(2 1 1)-oriented tetragonal PtBe2 surface [I4/mmm, tetragonal] | DFT (r2SCAN) | work function: 4.94 eV
NaNiGa2Al4 [P4/mmm] | DFT (PBEsol) | phonon-limited resistivity at 300 K along the best direction: 9.00 μΩ cm | ratio of the highest to the lowest resistivity by direction: 1.80 | phonon-limited resistivity at 77 K by Ziman's formula: 1.37 μΩ cm | rise of the phonon-limited resistivity with temperature at 300 K: 0.381 % per K | Drude lifetime of the electrons at 300 K: 13.7 fs | plasma energy in PBEsol: 5.82 eV
(1 0 5)-oriented orthorhombic La4Al4Ge6Si12O13 surface [Immm, orthorhombic] | DFT (r2SCAN) (remark: may be polar) | surface energy: 1.66 J/m2
cubic ZrOsSb [F-43m, cubic] | Meep, on r²SCAN | wire-grid extinction ratio at 365 nm: 41.0 dB | wire-grid transmittance at 365 nm: 61 %